According to r2SCAN+rVV10 with HSE06 band edges, the Au(001)/HfO2(−111) (baddeleyite type) interface has an electron barrier of 2.30 eV. In the lab, Au on HfO2 shows a Schottky barrier for electrons of 3.7 eV (ALD film on (100) Si, internal photoemission). According to r2SCAN+rVV10, P21/c ZrO2(110) on Fm-3m Ag(100) (remark: an idealized interface; this method failed its lab check) has an inverse interface capacitance with frozen ions of 1.2 m²/F and an added equivalent oxide thickness with frozen ions of 0.4 Å. At the r2SCAN+rVV10 level, the cubic LaAlO3(110)/cubic TaC(100) interface (remark: an idealized interface; this method failed its lab check) shows an inverse interface capacitance with frozen ions of 0.2 m²/F and an added equivalent oxide thickness with frozen ions of 0.1 Å. According to r2SCAN+rVV10, the Au(001)/K-ended cubic perovskite-structured KMgF3(001) interface has a spacing of 2.92 Å. At the r²SCAN level, a-Sr2Tb2O5 in contact with GaN (remark: a learned potential made the glass) shows an insulator density of 5.947 g/cm³ and an insulator's optical permittivity of 3.486. According to r2SCAN+rVV10, the Tl(0001)/delafossite-structured PtCoO2(01−12) interface has a work of separation of 1.25 J/m², a work of adhesion (at most twice the metal's surface energy) of 0.94 J/m², a contact angle of 0 degrees and a spacing of 2.02 Å. At the r2SCAN+rVV10 with HSE06 band edges level, 1L-HfSe2/In(101) (remark: this method failed a lab check: a barrier's change between two contacts, against spectra) shows an electron barrier of 0.182 eV and a hole barrier of 0.954 eV. At the r2SCAN+rVV10 with HSE06 band edges level, the Au(111)/B-type pentoxide-structured Nb2O5(111) interface shows an electron barrier of 0.93 eV. At the r2SCAN+rVV10 with HSE06 band edges level, tetragonal YSi2(103)/rhombohedral YOF(0001) (remark: this method failed a lab check: a barrier's change between two metals on one substrate) shows an electron barrier of 2.73 eV and a hole barrier of 3.93 eV. According to HSE06 with spin–orbit coupling, the interface of In0.8125Al0.1875As0.5625P0.4375 with In0.8125Ga0.1875As0.5P0.5 (substrate: InP(001)) has an electron barrier from the first layer into the second of -0.176 eV, a hole barrier from the first layer into the second of -0.071 eV, a calculated first layer's gap of 1.186 eV and a calculated second layer's gap of 0.938 eV. According to r²SCAN, a-HfO2 with a crystalline W3Zr overlayer, with 4.5 interfacial O atoms per nm² (remark: a learned potential made the glass) has a work function of the parted electrode of 4.467 eV and a unrelaxed work of separation of 3.727 J/m². At the r2SCAN+rVV10 level, the tetragonal NbAs(103)/hexagonal NiSb(10-10) interface shows a work of separation of 1.12 J/m², a shortest distance across of 2.58 Å and a contact potential of 0.17 eV. At the HSE06 with spin–orbit coupling level, the interface of In0.1875Al0.375Ga0.4375As with GaSb0.125As0.875 (substrate: In0.1875Al0.8125As(110)) shows an electron barrier from the first layer into the second of -0.258 eV, a hole barrier from the first layer into the second of -0.364 eV, a calculated first layer's gap of 1.519 eV and a calculated second layer's gap of 0.897 eV. At the HSE06 with spin–orbit coupling level, InP/In0.375Ga0.625As on InP(001) shows an electron barrier from the first layer into the second of -0.298 eV, a hole barrier from the first layer into the second of -0.484 eV, a calculated first layer's gap of 1.384 eV and a calculated second layer's gap of 0.602 eV. According to r2SCAN+rVV10, the cubic HoS(100)/orthorhombic Ag2SO4(011) interface (remark: this method failed a lab check: work of separation) has a work of separation of 1.85 J/m². According to r2SCAN with HSE06 band edges, the TiCu/O-terminated diamond(111) interface (remark: this method failed its lab check) has an electron barrier of 3.22 eV and a hole barrier of 2.07 eV. According to r2SCAN+rVV10 with HSE06 band edges, tetragonal AgAlSe2(101)/tetragonal MgSiAs2(101), coincidence cell 2 (remark: this method missed its lab check) has a valence offset (film less substrate) of -0.15 eV and a conduction offset (film less substrate) of 0.41 eV. According to r2SCAN+rVV10 with HSE06 band edges, hexagonal InN(10-10)/hexagonal ZnO(11-20) has a valence offset (film less substrate) of 0.95 eV and a conduction offset (film less substrate) of -0.89 eV. Experiment gives the interface of InN with ZnO a valence band offset of 0.82 eV (in size, (0001) face, photoemission) and a conduction band offset of 1.85 eV (in size, (0001) face, photoemission). According to r2SCAN+rVV10, the rhombohedral NaTlO2(10-14)/orthorhombic Cu3PSe4(110) interface has a work of separation of 0.41 J/m², a shortest distance across of 1.95 Å and an interface dipole of -0.71 eV. According to r2SCAN with HSE06 band edges, the WGe2/Si(111) interface has an electron barrier of 0.68 eV and a hole barrier of 0.44 eV. According to r2SCAN with HSE06 band edges, In3Si on amorphous HfO2 (remark: a learned potential made the glass; doubtful) has a hole barrier of 3.905 eV. According to r2SCAN+rVV10, R32 Ni3S2(10-11) on Fd-3m Si(110) (remark: this method failed a lab check: work of separation) has a work of separation of 1.69 J/m². According to r2SCAN+rVV10 with HSE06 band edges, tetragonal PrOI(001)/cubic NiO(100) (remark: 4f levels left out) has a valence offset (film less substrate) of -1.27 eV and a conduction offset (film less substrate) of -1.57 eV. At the r2SCAN+rVV10 level, P42/mnm MgF2(100) on Fm-3m NiSi2(110) (remark: an idealized interface; this method failed its lab check) shows an inverse interface capacitance with relaxed ions of 4.1 m²/F and an added equivalent oxide thickness with relaxed ions of 1.4 Å.